Compound & Space group & System & experiment & Theory & Remark & Result \\
\hline
ordered Zr0.5Ti0.5Te0.25SeS0.75 & #6 & - & - & MACE-MPA-0 (machine-learned potential) & doubtful: it includes the strain energy of another functional's geometry & E_mix (ref. ZrTiSe2S2 and ZrTiTe2Se2, both P2/m) 2.425 meV/atom \\
LaZn3N3 & #194 & Ga substitutional on Zn (4-fold site), 1 out of 18 & - & mBEEF & - & computed widest gap in the density of states around E_F 0.981 eV; computed gap between the highest occupied and lowest unoccupied levels 0.000 eV \\
wurtzite MgSe & P63mc & - & MgSe (zinc blende, F-43m): band gap = 4.05 eV (300 K) & GW (G0W0@r²SCAN) & - & computed widest gap in the density of states around E_F 4.342 eV; computed gap between the highest occupied and lowest unoccupied levels 4.342 eV \\
TaV2Co5 & I4/mmm & (100) surface, 7.2 Å film & - & BEEF-vdW & - & density of electronic states g(E) within roughly 0.2 eV on either side of the Fermi level 1.462 states/eV per atom \\
As2O3 & #5 & ultrathin sheet, N = 3 layers & - & HSE06+D3 & - & ionization potential 6.60 eV \\
TiSn3S8 & #164 & - & - & rev-vdW-DF2 & - & computed widest gap in the density of states around E_F 0.437 eV; computed gap between the highest occupied and lowest unoccupied levels 0.437 eV \\
ZnTa2O6 & P42/mnm & C substituting for O (site 1 of 2), 1 in 24 & - & DFT-PBEsol & - & total magnetization of the cell 2 μB \\
BaTa6O16 & #38 & - & - & DFT-HSE06 & - & cell length a 3.872 Å; unit-cell parameter b 10.28 Å; lattice constant c 15.10 Å \\
BaSr2Zn & - & (110) slab, ≈8-Å-thick layer, indices in the ordered crystal's lattice basis & - & optB88-vdW & - & work function φ 1.13 eV \\
full-Heusler HfNi2Sn & Fm-3m & Sc substituting for Hf, 1 in 8 & - & DFT-r2SCAN & - & cell length a 6.227 Å; average of the 8 shortest interatomic distances from the doping site 2.745 Å; ΔV_atom/V_atom -0.025 % \\
CaNi2SiAs & #107 & Ga substitutional on As, 1 out of 5 & - & optB86b-vdW & doubtful: it includes the strain energy of another functional's geometry & substitution energy E_sub 0.65 eV \\
Co2Ge & #62 & - & - & SOGGA & - & density of electronic states g(E) within roughly 0.4 eV on either side of the Fermi level 1.096 states/eV per atom; degree of spin polarisation around E_F -25.34 %; maximum site-projected spin moment 0.699 μB \\
Ta2CrB6 & P6/mmm & neutral Cr vacancy, 36-atom cell & - & PBEsol+DMFT & - & highest long-lived on-site d-electron moment in the paramagnetic (PM) phase 0.672 μB; largest equal-time local magnetic moment of any d shell 1.977 μB \\
CaZnPb & - & (10-10) slab, around 12 angstroms thick, outermost zinc swapped out for mercury & - & mBEEF & - & work function φ 4.44 eV \\
InGa2Te2Se & #8 & - & - & TASK & - & effective mass of electrons 0.34 m_0 \\
Y4Ru2Ag & - & (0001) slab, ≈8-Å-thick layer, indices in the ordered crystal's lattice basis & - & DFT-HSE06 & - & computed band gap 0.00 eV \\
Nb6VPt & I4/mmm & (100) surface, 9.1 Å film & - & DFT-PBEsol & - & work function φ 4.48 eV \\
Au5Al & #189 & (10-10) face, film thickness 4.3 Å & - & DFT-PBEsol & - & average nearest-neighbor distance 2.744 Å; film thickness (nucleus to nucleus) 2.783 Å; minimum nearest-neighbour distance 2.719 Å \\
WRu2Ga & #123 & (110) face, film thickness 6.3 Å & - & DFT-r2SCAN & - & average nearest-neighbor distance 2.568 Å; film thickness (nucleus to nucleus) 4.905 Å; minimum nearest-neighbour distance 2.537 Å \\
LiScNiSi & #216 & neutral missing Ni atom, relative to the pure elements, supercell of 32 atoms & - & DFT-PBEsol & - & energy of formation 2.11 eV \\
Zr2NbBi & #123 & (110) face, film thickness 7.8 Å & - & DFT-HSE06 & doubtful: it includes the strain energy of another functional's geometry & surface energy γ 1.42 J/m2 \\
Ca4Ag2ZnGa & #166 & Au substitutional on Ag, 1 out of 8 & - & DFT-PBEsol & - & substitution energy E_sub -0.93 eV \\
SnGe5 & #11 & Si substitutional on Sn, 1 out of 8 & - & MACE-MPA-0 (machine-learned potential) & - & substitution energy E_sub -0.06 eV \\
LaNbPO & #129 & - & - & DFT-r2SCAN & - & formation enthalpy -2.20 eV/atom \\
Mg7Au & #225 & Ca substitutional on Mg (next to 12 Mg), 1 out of 56 & - & rMS-RPBEl & doubtful & density of electronic states g(E) within roughly 0.4 eV on either side of the Fermi level 0.474 states/eV per atom \\
Pb4SnTe5 & Immm & (100) surface, 9.1 Å film & - & DFT-PBEsol & - & ionization potential 4.59 eV \\
LaPd8Cu4 & #12 & neutral antisite Pd on the Cu sublattice, relative to the pure elements, supercell of 26 atoms & - & DFT-r2SCAN & - & energy of formation 0.31 eV \\
CaCu2Zn2 & #139 & - & - & DFT-PBEsol & - & formation enthalpy -0.13 eV/atom \\
Ta2WMoN4 & P2/m & V substituting for Ta (site 2 of 2), 1 in 8 & - & DFT-PBEsol & - & density of electronic states g(E) within roughly 0.4 eV on either side of the Fermi level 0.406 states/eV per atom \\
Ba2IrPdIn4 & #38 & (110) face, film thickness 9.8 Å & - & DFT-HSE06 & doubtful: it includes the strain energy of another functional's geometry & surface energy γ 0.89 J/m2 \\
ordered GaP0.25As0.5Sb0.25 & #111 & neutral antisite As on the Sb sublattice, 32-atom supercell & - & DFT-HSE06 & - & computed widest gap in the density of states around E_F 0.961 eV; computed gap between the highest occupied and lowest unoccupied levels 0.961 eV \\
Fr4IrO4 & #12 & neutral missing O atom, 36-atom supercell & - & HISS & not the ground state & computed gap between the highest occupied and lowest unoccupied levels 1.611 eV; total magnetization of the cell 10 μB; maximum site-projected spin moment 1.509 μB \\